DFT results

AlAcO3 (space group Pnma) by r²SCAN → formation energy -3.46 eV/atom
UMg2Pt2 (space group I4/mmm) by r²SCAN → formation energy -0.70 eV/atom
AgYTe2 (space group P3m1), missing Ag atom (VAg) by a hydrogen-like model (on r2SCAN's band mass) → defect's acceptor level, above the valence-band top 0.03 eV, defect's deepest level, from the nearer band edge 0.03 eV
MoS2 doped to 10^20.5 cm⁻³ with niobium, grown at 800 °C in 10^−1.5 bar of hydrogen with the anion chemical potential a fraction 1 of the way from the anion-poor to the anion-rich limit, and subsequently annealed at 475 °C by VASP (PBEsol) (remark: hydrogen from H2 or its compound with the anion, whichever gives it the lower chemical potential) → log10 of the holes per cm³ 20.50, acceptor level 0.0980 eV, log10 of the solubility per cm³ 20.70, supersaturation -0.127 eV
InSe, doped with 10^17.5 cm⁻³ Cd, grown at 600 °C with anion share 0 by HSE06 defect and phase energies in mass action → supersaturation -0.107 eV
YSiCl (space group Cmcm) by r2SCAN+rVV10 → exfoliation energy 13.7 meV/Å²
Sr3AlP3 (space group Cmce) by HSE06 → computed least direct gap 1.81 eV
Zr impurity in Al at 520 °C and +1 GPa by PBEsol energies in the five-frequency model (remark: positive pressure is hydrostatic tension) → activation energy of the solute's diffusion 1.85 eV
ordered Rb0.5K0.5AlGe (space group P4mm) by r²SCAN → density 3.36 g/cm³, energy above competing phases 2 meV/atom, cohesive energy 3.01 eV/atom, states at Fermi level 0.14 per eV per atom
Hf2O (space group P-3m1) by r²SCAN → formation energy -1.85 eV/atom
(111)-oriented PtV3 surface (space group Pm-3m) by PBE → work function 4.67 eV
ZrPd2Au (space group I4/mmm) by PBE → density 12.19 g/cm³, energy above competing phases -4 meV/atom, cohesive energy 4.90 eV/atom, states at Fermi level 0.36 per eV per atom
Al3YC3 (space group P-31m) by r²SCAN → density 3.67 g/cm³, cohesive energy 5.67 eV/atom
NiTiP (space group Pnma) by r²SCAN → volume 12.3 Å³/atom
ZrGaSbO6 (space group P312) by r²SCAN → volume 11.4 Å³/atom
(001)-oriented Co2PrGe2 surface (space group I4/mmm) by r²SCAN → adsorption energy of whole CH4 in r2SCAN -0.13 eV